Computed values

Crystal  Symmetry  System  Theory  Result  measured
NbCrP  Pnma  -  PBE  density 7.14 g/cm^3; decomposition energy (negative if stable) -54 meV/atom; atomization energy per atom 5.61 eV atom⁻¹; density of states at the Fermi energy 0.84 per eV per atom  -
aluminium antimonide (AlSb)  F-43m  -  DD-r2SCANH with spin-orbit coupling  calculated Eg 1.7 eV  band gap = 1.6 eV (zincblende, 0 K)
SrSn2Se4  Ama2  -  r2SCAN+rVV10  net magnetization 0.0 Bohr magnetons per atom  -
BaAl6Ge2  P4/mmm  wavelength: 532, thickness: 10  PBEsol  minimum plasma energy over polarizations 4.43 eV; reflectance at 532 nm 69 %; −ε1/ε2 at 532 nm 0.34; CIELAB lightness 86; a* (+ red, − green) -1; colour coordinate b* -4  -
ZnSi3P2  Imm2  -  r2SCAN  formation energy from the elements -0.1 eV atom⁻¹  -
BaZnSi  P63/mmc  -  r2SCAN  phonon-limited resistivity at 300 K along the most conductive direction (r2SCAN) 47.07 μΩ-cm  -
La4B2N5  C2/m  -  r2SCAN+rVV10  calculated Eg 0.0 eV  -
Hf6RuPb2  P-62m  -  r2SCAN  density 13.50 g/cm^3; decomposition energy (negative if stable) 14 meV/atom; atomization energy per atom 5.83 eV atom⁻¹; density of states at the Fermi energy 0.72 per eV per atom  -
Li2Rh3Ge  R-3m  -  r2SCAN  density 7.15 g/cm^3; decomposition energy (negative if stable) 267 meV/atom; atomization energy per atom 4.13 eV atom⁻¹; density of states at the Fermi energy 0.59 per eV per atom  -
PbYO2Cl  I4mm  -  r2SCAN  static dielectric constant ε0 25  -
potassium trichloride (KCl3)  P-3c1  -  r2SCAN+rVV10  volume per atom 26 Å^3/atom  -
Rb2Ni3S4  Fmmm  -  an independent-particle absorption spectrum (r2SCAN+rVV10, shifted to HSE06's gap)  589 nm birefringence 0.134; real refractive index (589 nm) 2.64; calculated absorption onset offset E_onset − Eg 0.39 eV  -
MgIn2Te3  Immm  -  r2SCAN+rVV10  spectral width of the transparent region above the lowest plasmon frequency 0.00 eV; photon-energy span of the hyperbolic band 0.32 eV; C* 5; CIELAB lightness 69; a* (+ red, − green) -2; colour coordinate b* -4  -
Pt2ZrSe6  P-31m  -  HSE06  calculated lowest direct bandgap 1.41 eV  -
HfZrSeS5  Pm  -  r2SCAN  smallest principal value of the conduction-band effective mass tensor 0.09 m_0; electron density-of-states effective mass 2.54 m_0; splitting between the lowest and next conduction bands at the conduction band minimum 0.66 eV; minimum interband spacing to the next-higher band over near-edge electron states 0.55 eV; minimum eigenvalue of the hole effective-mass tensor 0.67 m_0; highest hole effective mass in any crystal direction 39.77 m_0  -
ThCr2Si2-type LaCo2Si2  I4/mmm  -  r2SCAN  density 6.41 g/cm^3; decomposition energy (negative if stable) -67 meV/atom; atomization energy per atom 5.20 eV atom⁻¹; density of states at the Fermi energy 0.58 per eV per atom  -